Simulation summary

| Crystal | Symmetry | Functional | Result |
|---|---|---|---|
| Mg₃Au₂Ga₃ | Cmcm | DFT-r2SCAN | calculated energy band gap 0.0 eV |
| TaWO₄ | Cmmm | r2SCAN+U | average Bader volume of Ta 9.2 Å3; average Bader volume of W 12.9 Å3; average Bader volume of O 12.5 Å3 |
| EuGe₂I₆ | C2/m | r2SCAN+rVV10 | electric field gradient V_zz at Eu -3.72 ×10²¹ V/m²; Eu quadrupolar asymmetry parameter η_Q 0.60; magnitude of the Eu quadrupole coupling constant 81.3 MHz; maximum europium nuclear quadrupole resonance (NQR) frequency 23.0 MHz; electric field gradient V_zz at Ge -0.67 ×10²¹ V/m²; Ge quadrupolar asymmetry parameter η_Q 0.48 |
| Zr₄NbIn₃ | I4/mcm | DFT-r2SCAN | electric field gradient V_zz at Zr 1.86 ×10²¹ V/m²; Zr quadrupolar asymmetry parameter η_Q 0.45; magnitude of the Zr quadrupole coupling constant 7.89 MHz; maximum zirconium nuclear quadrupole resonance (NQR) frequency 2.28 MHz; electric field gradient V_zz at Nb 3.13 ×10²¹ V/m²; Nb quadrupolar asymmetry parameter η_Q 0.00 |
| CuB2O4 | I-42d | r2SCAN with spin–orbit coupling | spin magnetization 0.13 T |
| HfNb | P4/nmm | DFT-r2SCAN | average Bader volume of Hf 20.1 Å3; average Bader volume of Nb 20.1 Å3 |
| Cu₂CoF₆ | P1̄ | r2SCAN+U | electric field gradient V_zz at Co 8.47 ×10²¹ V/m²; Co quadrupolar asymmetry parameter η_Q 0.41; magnitude of the Co quadrupole coupling constant 86.0 MHz; maximum cobalt nuclear quadrupole resonance (NQR) frequency 18.1 MHz |
| C₂₆H₂₈O₂S₄ | P1̄ | DFT-HSE06 | calculated smallest direct band-gap energy E_g,dir 0.91 eV; calculated band gap including spin-orbit coupling 0.91 eV |
| Ce₂Re₂Si₂C | C2/m | DFT-r2SCAN | magnetic moment per atom 0.0 μB/atom |
| La₂Cu₃AgGa₄ | P4̄m2 | DFT-r2SCAN | electric field gradient V_zz at La 5.86 ×10²¹ V/m²; La quadrupolar asymmetry parameter η_Q 0.00; magnitude of the La quadrupole coupling constant 29.2 MHz; maximum lanthanum nuclear quadrupole resonance (NQR) frequency 6.26 MHz; electric field gradient V_zz at Ag -0.84 ×10²¹ V/m²; Ag quadrupolar asymmetry parameter η_Q 0.00 |
| Sn₂TeS | R3̄m | r2SCAN+rVV10 | mean atoms-in-molecules (AIM) charge on Sn 0.87 e; mean atoms-in-molecules (AIM) charge on Te -0.72 e; mean atoms-in-molecules (AIM) charge on S -1.03 e |
| RbV(SO₄)₂ | P3̄ | r2SCAN+U | magnitude of the V quadrupole coupling constant 9.36 MHz; maximum vanadium nuclear quadrupole resonance (NQR) frequency 2.01 MHz; electric field gradient V_zz at S -3.03 ×10²¹ V/m²; S quadrupolar asymmetry parameter η_Q 0.00; magnitude of the S quadrupole coupling constant 5.08 MHz; maximum sulfur nuclear quadrupole resonance (NQR) frequency 2.54 MHz |